Simulation summary

PBEsol run on ordered SnS0.5Se1.5, sheet, on the lattice of Mo2SSe3 (remark: doubtful) finished: WF = 5.41 eV
PBE+D3(BJ) run on GaAgSSe (#6), -2.25% biaxial strain in the (010) plane, other dimensions held finished: shortest Ag–X distance (X in the first shell) = 2.472 angstrom